the reaction cyclo[CCCHCHCH]* → cyclo[CCCCHCH]* + H* on Sc/Si-terminated ScSi(010) (axes c < a < b) / RPBE//rev-vdW-DF2 (remark: not checked against measurements) / ΔE_rxn (species adsorbed separately) 0.27 eV
homonuclear pair of neutral tungsten atoms in isolation, putative electronic ground state / scalar-relativistic r2SCAN / highest occupied orbital eigenvalue εH at 1 Å -3.53 eV / highest occupied orbital eigenvalue εH at 1.1 Å -3.60 eV / highest occupied orbital eigenvalue εH at 1.2 Å -3.69 eV / highest occupied orbital eigenvalue εH at 1.3 Å -3.83 eV / highest occupied orbital eigenvalue εH at 1.4 Å -4.00 eV / highest occupied orbital eigenvalue εH at 1.5 Å -4.20 eV
Si0.5Ge0.5(100)-(2×1), with one F on each dimer atom, etch step H(g) → H (on its neighbour Si), with the surface's Ge-Si parted (the first reaction of H• near the Ge-Si back bond of (*Si)2(*SiF)GeF), at a site where one Si atom starts bonded to Si at 2.35, Ge at 2.39, Ge at 2.40, Ge at 2.40 Å, 1.22 nm² cell / HSE06-D3(BJ)//r2SCAN+rVV10 with a ωB97M-V cluster correction (remark: not checked against measurements; one random arrangement of the alloy) / reaction energy referenced to the separated reactants -1.17 eV
gas-phase reaction RuCl2 → RuCl + Cl / ωB97M(2)//PBE0-D3(BJ) (remark: not checked against measurements; spin-orbit coupling is treated only roughly) / bond dissociation energy at 298 K (as an enthalpy) 397.9 kJ/mol